First-principles data

1. gas-phase reaction Ru(dmbd)(CO)3 → Ru(dmbd)(CO)2 + CO, dmbd: 2,3-dimethylbutadiene: r2SCAN+rVV10//PBE0-D3(BJ) (remark: the same calculation in ωB97M-V missed its lab check) enthalpy of reaction at 298 K 189.0 kJ/mol
2. gas-phase reaction HfCl4 + Si(OH)(NH2)3 → Hf(OSi(NH2)3)Cl3 + HCl, second reactant: a molecular model of a silanol on nitride; surface modeled: silicon nitride: CCSD(T)//ωB97X-D3(BJ) (remark: not checked against measurements; the new group bends back onto the metal, which a surface may not allow) ΔH_rxn at 298 K -51.1 kJ/mol
3. gas-phase ligand exchange Cu(acac)2 + SiH3N(CH3)2 → Cu(N(CH3)2)(acac) + SiH3OC(CH3)(CHC(CH3)(O)), acac: acetylacetonate: r2SCAN-D4//ωB97X-D3(BJ) (remark: not checked against measurements) ΔH_rxn at 298 K 86.7 kJ/mol
4. gas-phase reaction SiCl3(CH2CH2CH3) + Si(OH)(NH2)3 → Si(NH2)3(OSiCl2(CH2CH2CH3)) + HCl, second reactant: a molecular model of a silanol on nitride; surface modeled: silicon nitride: PW6B95-D3(BJ)//ωB97X-D3(BJ) (remark: not checked against measurements) ΔH_rxn at 298 K -42.4 kJ/mol
5. gas-phase reaction TaI5 + HF → TaFI4 + HI: ωB97M(2)//PBE0-D3(BJ) enthalpy of reaction at 298 K -30.1 kJ/mol
6. gas-phase reaction CH3C(CH2)NCH2 → CH3CCH2 + CH2N: ωB97M-V//PBE0-D3(BJ) (remark: not checked against measurements) enthalpy of reaction at 298 K 355.8 kJ/mol
7. gas-phase reaction Al(NMe2)3 → AlH(NMe2)2 + MeN=CH2: r2SCAN-D4//PBE0-D3(BJ) (remark: not checked against measurements) enthalpy of reaction at 298 K 172.1 kJ/mol
8. gas-phase reaction Hf(CH3O)3Cp + SiH3OH → Hf(OSiH3)(CH3O)2Cp + CH3OH, second reactant: a molecular model of a lone silanol, in its smallest model; surface modeled: silica: PW6B95-D3(BJ)//ωB97X-D3(BJ) (remark: not checked against measurements) ΔH_rxn at 298 K -25.2 kJ/mol
9. silyl-transfer reaction SnCl4 + SiH2Cl2 → Sn(SiHCl2)Cl3 + HCl in the gas phase: PBE0-D3(BJ)//ωB97X-D3(BJ) (remark: not checked against measurements) ΔH_rxn at 298 K 37.3 kJ/mol
10. gas-phase reaction Ti(C5Me5)(OMe)3 + SiH4 → Ti(C5Me5)H(OMe)2 + SiH3(OMe): PBE0-D3(BJ) (remark: not checked against measurements) enthalpy of reaction at 298 K 46.7 kJ/mol, ΔS of reaction at T = 298 K and p = 1 bar 33 J/(mol K)
11. gas-phase reaction TiBr4 → TiBr3 + Br: r2SCAN-D4//PBE0-D3(BJ) (remark: not checked against measurements) enthalpy of reaction at 298 K 338.3 kJ/mol
12. gas-phase reaction Bi(OtBu)3 + H2O → Bi(OH)(OtBu)2 + tBuOH: ωB97M(2)//PBE0-D3(BJ) (remark: not checked against measurements) enthalpy of reaction at 298 K 4.4 kJ/mol